DFT results

An O atom (bonded to 1 In and 2 Ga; 3.35 Å from the defect) at an O vacancy (charge 0; the missing O was bonded to 2 In, 1 Ga and 1 Zn; nearest metals Zn at 1.8 Å, Ga at 1.9 Å, In at 2.6 Å, In at 2.6 Å and Ga at 3.3 Å) in low-density a-InGaZnO₄ model with ρ = 4.75 g·cm⁻³ was studied in r²SCAN (remark: not checked against measurements; a learned potential made the glass; with the core hole its sign may differ), where its initial-state contribution to the O 1s binding energy shift from the average over O atoms in the defect-free film equals -0.23 eV and its O 1s BE shift (initial state only, same atom, defective minus pristine) equals -0.29 eV.
An F atom (in C4F5; bonded to C; F-C 1.30 Å) of reacted hexafluorobutadiene (split into C5H3F5 (with CH3 from the slab, with no bond to the surface) and F (on Si)) on amorphous SiO₂ surface at a coverage of 4.1 Si-CH₃ groups per nm² (coverage 0.69 per nm²) was studied in PBEsol ΔSCF on r²SCAN+rVV10 geometries (remark: not checked against measurements; one small patch, and a learned potential made the glass; other products may be lower), where its F 1s XPS peak shift on the binding-energy scale (zero at F bonded to C in gas-phase C₄F₆, with its heavy neighbor 1.35 Å away) equals -0.15 eV.
The etch step (*Si)SiCl3 + HCl(g) → *SiH + SiCl4(g) (HCl breaking the last Si-Si back bond; once the site has reacted with 2 Cl2) on Si(100)-(2×1), with one Cl on each dimer atom (1.18 nm² cell) was studied in ωB97M-V//r²SCAN+rVV10 (remark: not checked against measurements; includes the strain of a crowded layer), where its binding energy of the reactant on the surface before reaction (negative if bound) equals -0.20 eV and its reaction energy from the separated reactants to the separated products equals -2.77 eV.
Mg on Sn's site in rutile SnO2 in P42/mnm (charge 0, spin 1, about C2v symmetry, nucleus: O with 2 Sn at 2.03 Å and 1 Mg at 2.07 Å, 2.89 Å from the atom with the most spin, mean of 2 alike) was studied in HSE06, where its a_iso(¹⁷O) equals -3.88 MHz, its A_dip(¹⁷O) (A∥ = A_iso + 2A_dip) equals -2.61 MHz, its quadrupolar coupling constant χ of oxygen-17 equals 5.57 MHz, its η equals 0.64, its spin density integrated over the atom's Voronoi cell equals 0.040 electrons and its PAW-sphere s spin population of the atom equals 0.001 electrons.
The reaction Hf-O + HBr → Hf-Br + H-O of one molecule with one Hf-O bond in HfO₂ (amorphous) (at one 2.21 Å bond picked as typical, with the attacked Hf bonded to 6 O, and the leaving O to 4 Hf at angles of 92°, 97° and 121° to the bond) was studied in PBE0-D3(BJ) on r²SCAN+rVV10 geometries (remark: the same calculation in r2SCAN+rVV10 missed its lab check on reaction energies; a learned potential made the glass; other bonds change too; the search is unsure in glasses with a metal; the molecule falls apart with no barrier; includes a lasting rearrangement of the glass), where its energy of reaction from the separated gas molecule and glass, negative when energetically favored equals 1.20 eV.